First-principles data

WMo4S10 (Cm)
functional: PET-OMat-S+D3(BJ) (machine-learned potential)
ΔH_f: -1.00 eV atom⁻¹

orthorhombic K2HfH2F4 (Amm2, #38)
functional: r²SCAN
remark: doubtful: the cell and its end members may not have kept one structure
energy of mixing ΔE_mix (reference states: K2HfH6 and K2HfF6, both in space group P-62m): 8.446 meV/atom

Ru5NiAl6 (P4/mmm), Fe substituting for Ru (site 3 of 3), 1 in 20
functional: r²SCAN
electronic DOS in a window of about ±0.4 eV centered on the Fermi energy: 0.571 states/eV per atom
spin polarisation near the Fermi level: -4.03 %
largest single-site spin moment (m_max): 2.788 Bohr magnetons

monoclinic Zr3Ru2Si4 (C2/m, #12)
functional: GGA-PBEsol
electronic DOS in a window of about ±0.2 eV centered on the Fermi energy: 0.483 states/eV per atom
arithmetic mean of the Voigt and Reuss shear moduli: 90.06 GPa
VRH-averaged elastic modulus E: 230.0 GPa
Poisson's ratio (Voigt–Reuss–Hill average): 0.277
polycrystalline longitudinal elastic wave velocity v_l: 6.589 km s⁻¹
isotropic aggregate V_S: 3.659 km s⁻¹

monoclinic AgP3O8(110) slab (C2/m, #12), 12.3 Å slab
functional: HSE
ionisation energy: 7.55 eV

tetragonal Ta2MoZn (P4/mmm, #123), neutral point defect V_Zn, 32-atom cell, chemical potentials of the pure elements
functional: vdW-DF2
remark: doubtful: it includes the strain energy of another functional's geometry
formation enthalpy: 1.14 eV

MgNiF5 (C2/c)
functional: r2SCAN+rVV10
remark: not the ground state
largest single-site spin moment (m_max): 0.891 Bohr magnetons

monoclinic Ti4Ta4C7N (C2/m, #12), near configuration
functional: r²SCAN
closest separation of the N atom pair: 3.061 angstrom

rhombohedral Y3HfNi8 (R3m, #160), neutral point defect V_Y (next to 3 Hf, 12 Ni and 1 Y), 36 atoms per supercell
functional: GGA-PBEsol
electronic DOS in a window of about ±0.4 eV centered on the Fermi energy: 0.788 states/eV per atom

Li2NiO2, (0001) film, about 10 Å thick, with Ag for the outermost Li
functional: HSE12
net magnetization: 0.40 Bohr magnetons per atom

tetragonal LaRhNiSnAs (P4/nmm, #129)
functional: r²SCAN
cell parameter a: 4.323 angstrom
c lattice constant: 10.35 angstrom
ρ_calc: 8.488 g/cm³
nearest-neighbor distance averaged over all atoms: 2.636 angstrom
closest atom–atom distance: 2.450 angstrom

CsBr (P63/mmc), (11-20) surface, 12.4 Å film
functional: MS2
electron affinity (EA): 1.04 eV

Nb4CrN5 (I4/m), (100) surface, 6.9 Å film
functional: GGA-PBEsol
surface formation energy: 1.77 J/m²

PbSnS2 (P3m1), neutral Pb vacancy, 36-atom cell
functional: rev-vdW-DF2
electronic DOS in a window of about ±0.4 eV centered on the Fermi energy: 0.293 states/eV per atom

rhombohedral SbSeCl (R-3m, #166), free-standing 2D crystal, 1 layer thick
functional: r2SCAN+D4
calculated band gap E_g: 1.60 eV

orthorhombic MnNiZnCd5 (Amm2, #38)
functional: r²SCAN
remark: doubtful: it includes the strain energy of another functional's geometry
energy of mixing ΔE_mix (reference states: MnNiZn6 and MnNiCd6, both in space group P4/mmm): 25.80 meV/atom

trigonal PtAu2(11-20) slab (P-3m1, #164), 7.1 Å slab
functional: vdW-DF2
remark: doubtful: it includes the strain energy of another functional's geometry
surface formation energy: 1.00 J/m²

monoclinic K4AuCuAs2 (C2/m, #12)
functional: HSE
ΔH_f: -0.51 eV atom⁻¹

tetragonal SrPtAgGa2(100) slab (P4/nmm, #129), 8.8 Å slab
functional: r²SCAN
surface formation energy: 0.96 J/m²

orthorhombic Ti3Ga(100) slab (Pmmn, #59), 6.9 Å slab
functional: r²SCAN
nearest-neighbor distance averaged over all atoms: 2.682 angstrom
slab thickness between the outermost nuclei: 4.595 angstrom
closest atom–atom distance: 2.583 angstrom

BaScAgS2Se (Cmcm), (110) surface, 3.8 Å film
functional: GGA-PBEsol
surface formation energy: 0.65 J/m²

tetragonal Au5Zn4Ge (P4/mmm, #123), neutral point defect V_Au (site 1 of 3), 40 atoms per supercell
functional: vdW-DF2
electronic DOS in a window of about ±0.4 eV centered on the Fermi energy: 0.269 states/eV per atom

monoclinic Ni7Al3(010) slab (C2/m, #12), 5.4 Å slab
functional: WC
electronic DOS in a window of about ±0.2 eV centered on the Fermi energy: 0.941 states/eV per atom

tetragonal CrMn2Ni(110) slab (P4/mmm, #123), 4.1 Å slab
functional: GGA-PBEsol
remark: doubtful
net magnetization: 1.06 Bohr magnetons per atom